Simulation summary

orthorhombic Ca2AgGa (space group Amm2, #38) was studied in DFT-r2SCAN, where its volume per atom equals 26.4 Å³ per atom.
Within DFT-r2SCAN, orthorhombic Ni14CuAs (space group Amm2, #38) is found to have a Bader partial charge averaged over Ni sites of 0.01 e, a Bader partial charge averaged over Cu sites of 0.09 e and a Bader partial charge averaged over As sites of -0.19 e.
Within DFT-r2SCAN, tetragonal Sr2Cu3Zn5 (space group P-4m2, #115) is found to have a reflectivity at 450 nm of 62 %, a reflectivity at 550 nm of 75 %, a reflectivity at 633 nm of 78 % and a reflectivity at 650 nm of 79 %.
Within r2SCAN+rVV10, TaIBr3 (space group Immm) is found to have an effective electron mass in the c direction of 1.9 m₀, a me*[100] of 1.9 m₀ and an electron effective mass along the b axis of 3.0 m₀.
Within r2SCAN+rVV10, KAgSe (space group P63/mmc) is found to have an in-plane (ab) hole effective mass of 0.28 m₀ and an effective mass of holes in the c direction of 4.6 m₀.
orthorhombic Zr3PdPt2ZnGa2 (space group Amm2, #38) was studied in DFT-r2SCAN, where its zinc 3d occupation number per atom equals 9.9, its DOS-weighted average of E − EF over occupied Zn 3d states equals -7.25 eV, its gallium 4s occupation number per atom equals 1.2, its DOS-weighted average of E − EF over occupied Ga 4s states equals -6.94 eV, its gallium 4p occupation number per atom equals 2.5 and its DOS-weighted average of E − EF over occupied Ga 4p states equals -3.01 eV.
Within DFT-r2SCAN, Zr6GaSn2 (space group P-62m) is found to have a compression modulus of 113 GPa.
Within r2SCAN+rVV10, monoclinic IrS4 (space group P21/c, #14) is found to have a C44 of 48.6 GPa, a C55 of 26.5 GPa, a C66 of 24.4 GPa, a C15 of -9.8 GPa, a C25 of -1.0 GPa and a C35 of -38.7 GPa.